Calculated properties

| Crystal | Case | Functional | Remark | Binding energy to the surface (negative if bound) [eV] |
|---|---|---|---|---|
| HBr adsorbate on non-crystalline SiO₂ with an areal density of 4.1 OH groups per nm² | coverage 0.69 × 10¹⁴ cm⁻², molecular state | CCSD(T)-corrected RPA+rSE//r2SCAN+rVV10 | not checked against measurements; one small patch, and a learned potential made the glass; the surface is metastable, as it has a lower form | -0.34 |